Q: What does PBEsol ΔSCF on r2SCAN+rVV10 geometries give for an N atom (bonded to H and 2 C, and to Ga of the surface; donating an H bond to N) of intact adsorbed HNMe2 on bare, unpassivated (10-10) GaN (adsorbate coverage of 1.01 per nm²) (remark: its lab check passed, but had no case like this)?
A: The core-level N 1s binding energy (from the vacuum level of the adsorbate-free surface, calibrated to one measured line) is 405.39 eV and the core-level N 1s binding-energy shift (relative to the substrate's own line) is 3.31 eV.

Q: What does ωB97M-V//ωB97X-D3(BJ) give for the gas-phase dissociation La(NMe2)2(OH)⁺ → La(NMe2)(OH)⁺ + NMe2 (remark: not checked against measurements)?
A: The dissociation energy at 0 K is 1.48 eV.

Q: What does r2SCAN+rVV10 give for AlN(10-10) terminated by one NH2 per top Al and one H per top N, after NH2→Br substitution of 6.5 per nm² (periodic surface cell, 0.93 nm² in area) (remark: from a provisional projection)?
A: The mean Br-Al ICOHP (added Br bonded to 1 Al) is -6.70 eV and the mean Br-Al bond order ICOBI (added Br bonded to 1 Al) is 0.88.

Task: estimate the HSE06 (relaxed in HSE06) + transition-state theory with r2SCAN prefactors result for an H-occupied O vacancy in amorphous In-Sn oxide with In:Sn = 9:1 (site-averaged) (remark: a learned potential made the glass; not checked against measurements; in r2SCAN it would probably ionise first at most sites).
Answer: log10 of the lowest-barrier hop's rate per second (charge +1, from H on metal to a hydroxyl, at 100 °C) -3.7, log10 of the lowest-barrier hop's rate per second (charge +1, from H on metal to a hydroxyl, at 250 °C) 1.0 and log10 of the lowest-barrier hop's rate per second (charge +1, from H on metal to a hydroxyl, at 400 °C) 3.8

Q: What does HISS give for Si incorporated on the Al sublattice in θ-aluminum oxide (C2/m) (Al site, CN = 4 (O), d_avg = 1.77 Å, M = 0 μB (q = +1), 1 μB (q = 0)) (remark: one charge is never the lowest (negative U); from an extrapolated curve; such values missed their lab check)?
A: The relaxation energy (charge 0, from the geometry of charge +1) is 2.71 eV and the Huang Rhys factor (charge 0, from the geometry of charge +1) is 39.

Task: estimate the harmonic transition-state theory on r2SCAN+rVV10//rev-vdW-DF2 result for Hf(NH3)Br3* → Hf(HBr)(NH2)Br2* on Hf/N-terminated HfN(100) (remark: the same calculation in rev-vdW-DF2 missed its lab check on barriers).
Answer: log10 of the forward rate constant in s⁻¹ (200 °C) -3.9, log10 of the forward rate constant in s⁻¹ (300 °C) -1.0 and log10 of the forward rate constant in s⁻¹ (400 °C) 1.1

Q: What does r2SCAN on HSE06 geometries give for Rh incorporated on the Si sublattice in β-silicon nitride (Q = 0, S = 1/2, point group ~Cs)?
A: The net spin on all the N atoms is 0.40 electrons, the net spin on all the Rh atoms is 0.55 electrons and the net spin on all the Si atoms is 0.05 electrons.

Task: estimate the G0W0@ωB97X-D3(BJ)//ωB97X-D3(BJ) result for gaseous PtF2 (name: platinum difluoride) (remark: not checked against measurements).
Answer: binding energy of occupied level 7 (counted from the highest, with levels of like energy grouped) 15.8 eV, binding energy of occupied level 8 (counted from the highest, with levels of like energy grouped) 15.9 eV, binding energy of occupied level 9 (counted from the highest, with levels of like energy grouped) 17.3 eV, binding energy of occupied level 10 (counted from the highest, with levels of like energy grouped) 18.3 eV, binding energy of occupied level 11 (counted from the highest, with levels of like energy grouped) 18.8 eV and binding energy of occupied level 12 (counted from the highest, with levels of like energy grouped) 36.4 eV

Task: estimate the HISS result for a Ga dangling bond (backed by two Sb and one O) near the interface of Al2O3 on Ga-terminated GaSb(001) (0.2 Å into the GaSb from interface 1, the upper cation-terminated (001) face of GaSb against Al2O3, total charge +1, reaction: Ga-H + H on an anion → bare Ga + H2) (remark: one path at one site in one model; not checked against measurements).
Answer: reverse barrier 0.33 eV

Task: estimate the BEEF-vdW on rescaled rev-vdW-DF2 geometries result for S diffusion toward the bulk at the (100) face of Ni in its ferromagnetic state (1.8 S/nm², surface → subsurface (2.15–4.3 Å), most stable sites) (remark: not checked against measurements; the saddle leads to a state with a displaced host atom).
Answer: overall barrier (without zero-point energy) 3.98 eV

Task: estimate the r2SCAN meta-GGA result for La on Zr's site in monoclinic ZrO2 (P21/c) (net spin 1 μB at charge 0 and 0 μB at charge -1) (remark: the same atoms are lower as another defect; from an extrapolated curve; such values missed their lab check).
Answer: relaxation energy (charge 0, from the geometry of charge -1) 0.73 eV and Huang Rhys factor (charge 0, from the geometry of charge -1) 20

Q: What does HSE06 on r2SCAN geometries give for an In atom (bonded to 5 O; 3.88 Å from the defect) at an O vacancy with one H 4.3 Å away (charge +1; as H on metal; the missing O was bonded to 3 Ga and 1 Zn; the metals nearest to the vacant site are Ga at 2.1 Å, Zn at 2.2 Å, Ga at 2.4 Å, Ga at 2.5 Å and Ga at 3.1 Å) in amorphous InGaZnO4 with a low mass density of 5.53 g cm⁻³ (remark: such values missed their lab check, which had only other elements; a learned potential made the glass; the structure isn't a minimum in HSE06)?
A: The quadrupole coupling C_Q of ¹¹⁵In is 76 MHz.

Q: What does r2SCAN meta-GGA give for W-on-Hf substitutional defect near the amorphous HfO2/amorphous SiO2 heterointerface (a-HfO2 side, 0.3 Å from interface 2, site with 7 O nearest neighbors) (remark: one site in one model; not converged with the cell's size; the same calculation in HSE06 missed its lab check)?
A: The effective correlation energy U (charge +1) is 0.68 eV and the effective correlation energy U (charge 0) is 0.79 eV.

Q: What does PBEsol ΔSCF on HSE06 geometries give for a Si atom (bonded to 4 N at 1.66 to 1.74 Å; 3.1 Å from the defect's centre; 6.8 Å into the amorphous Si3N4 from the other interface) at an N vacancy (charge -3; 4.6 Å into the amorphous Si3N4 from the interface) in a stack of SiO2/Si3N4 interface (remark: atoms' shifts narrowly missed their lab check; one small model of the interface; atoms move off their sites; the frozen core made Si's shifts 12% too large in test molecules)?
A: The core-level Si 2p binding-energy shift (relative to the mean line inside the amorphous Si3N4 without the defect) is -2.31 eV, the initial-state part of the Si 2p shift (relative to the mean line inside the amorphous Si3N4 without the defect) is -2.29 eV and the final-state (screening) part of the Si 2p shift (relative to the mean line inside the amorphous Si3N4 without the defect) is -0.02 eV.

Task: estimate the HSE06 hybrid DFT result for the complex formed by Ga incorporated on the Hf sublattice and Si incorporated on the Hf sublattice in ordered Hf0.5Zr0.5O2 (Pc) (polar orthorhombic phase, Hf and Zr in alternate (001) planes, charge 0, spin 1/2, about C1 symmetry, nucleus: Zr with 7 O at 2.04 to 2.33 Å, 3.45 Å from the atom with the most spin) (remark: a lower, rearranged state exists; the sign means little, as η is near 1).
Answer: quadrupole coupling eQVzz/h of ⁹¹Zr -31.2 MHz and field-gradient asymmetry η 0.92

Q: What does optB88-vdW//rev-vdW-DF2 give for the H2O adsorbate on the Ir(111) slab with a pre-existing adlayer of 1.9 Cp rings/nm² (slab area 1.61 × 10⁻¹⁴ cm² per cell) (remark: the same calculation in rev-vdW-DF2 missed its lab check on clean surfaces; the layer rearranges into a lower form than its reference; the clean surface's cell may differ in width; it binds differently on the clean surface)?
A: The change in adsorption energy from the clean surface (positive if weaker) is 0.11 eV.

Task: estimate the r2SCAN meta-GGA result for Pt at the (11-22)[1-100] symmetric tilt grain boundary in hcp Ru (one solute atom per 0.95 nm²) (remark: only its sign was checked against measurements; the host has moments that may be an artifact).
Answer: Rice-Wang change in the work of separation per solute atom (negative if embrittling) (solute at its most stable site on either fracture surface) -0.70 eV and change in the work of separation per area (solute at its most stable site on either fracture surface) -0.12 J/m²

Task: estimate the rev-vdW-DF2//r2SCAN+rVV10 result for the reaction SbH3(g) → SbH2* + H* (dissociative adsorption; SbH2 goes to the Ga atom and H to the As atom) at two bonded surface atoms (bare Ga and bare As) on clean (110)-oriented GaAs surface (slab model with a 1.35 nm² lateral cell) (remark: not checked against measurements).
Answer: adsorption energy before reaction (negative if bound) -0.51 eV, reaction energy (from the separated reactants to the product) -0.30 eV and reaction energy (from the separated reactants to the product, at the best site found) -0.88 eV

Task: estimate the r2SCAN meta-GGA result for interstitial Ag in amorphous Ni50Ta50 (inserted into the largest voids, then relaxed, average over sites) (remark: a learned potential made the glass).
Answer: Bader charge of Ag (at rest) -0.69 e, Bader volume of Ag (at rest) 17.4 Å³, magnetic moment of Ag (at rest) 0 μB and distance from Ag to its nearest atom (at rest) 2.52 Å

Task: estimate the LAK on r2SCAN+rVV10 geometries result for S-doped 2H-MoTe2 (P63/mmc) with 1% of Te sites substituted (2.6×10²⁰ cm⁻³) (bulk layered material, ordered neutral dopants, lattice constants fixed at pristine r2SCAN+rVV10 values, SOC neglected) (remark: not checked against measurements).
Answer: shift of the valence band edge on doping (aligned at the host's cores) 0.010 eV, spectral weight kept by the valence band edge 99 %, share of the valence band edge on S 0.5 %, shift of the conduction band edge on doping (aligned at the host's cores) 0.006 eV, spectral weight kept by the conduction band edge 99 % and share of the conduction band edge on S 0.2 %

Q: What does binary-encounter-Bethe (BEB) theory on G0W0 levels//ωB97X-D3(BJ) give for gaseous Cu(OAc)2 (name: bis(acetato)copper) (remark: not checked against measurements)?
A: The electron-impact ionization rate coefficient (Maxwellian electrons, kT = 2 eV) is 2e-16 m³/s, the electron-impact ionization rate coefficient (Maxwellian electrons, kT = 3 eV) is 2.1e-15 m³/s, the electron-impact ionization rate coefficient (Maxwellian electrons, kT = 5 eV) is 1.6e-14 m³/s and the electron-impact ionization rate coefficient (Maxwellian electrons, kT = 10 eV) is 1e-13 m³/s.

Q: What does r2SCAN meta-GGA give for Nb on Hf's site in a stack of amorphous HfO2 between TiN(001) electrodes with 5.2 more O per nm² (2.6 Å from the electrode's outer plane at interface 1, at a site bonded to 1 N + 7 O, 8.6×10¹³ per cm²) (remark: one site in one model; not checked against measurements)?
A: The formation energy at the electrode's Fermi level (against bcc Nb and hcp Hf) is 2.63 eV.

Q: What does r2SCAN+rVV10 on rev-vdW-DF2 geometries give for an ordered monolayer of the phosphonic acid C6H7O3P (R-PO(OH)2 → RPO3H* + ½ H2, R = phenyl) on bare (111)-oriented platinum surface (packing density 4.28 molecules/nm², 2 per supercell) (remark: not checked against measurements)?
A: The reaction energy per molecule (from the uncoated surface and the gas, negative if favourable) is -1.36 eV and the work function of the uncoated surface is 5.84 eV.

Task: estimate the ωB97X-D3(BJ) result for an intermediate of the gas-phase ligand exchange ReF6 + Al(CH3)2Cl → ReClF5 + Al(CH3)2F (doublet, with both the old and the new bonds).
Answer: Re-F distance (bond that the reaction breaks) 2.07 Å, Re-F Mayer bond order (bond that the reaction breaks) 0.47, Al-Cl distance (bond that the reaction breaks) 2.30 Å, Al-Cl Mayer bond order (bond that the reaction breaks) 0.57, Re-Cl distance (bond that the reaction forms) 2.50 Å and Re-Cl Mayer bond order (bond that the reaction forms) 0.66